ZrO2 in the monoclinic P21/c structure, cation sublattice 12.5% occupied by Ta and 3.12% vacant to compensate the dopant charge, stress-free, one quasi-random Zr27Ta4O64 cell
functional: r2SCAN+rVV10
⟨Z*⟩ of Ta: 6.12 e
⟨Z*⟩ of Zr: 5.33 e
⟨Z*⟩ of O: -2.63 e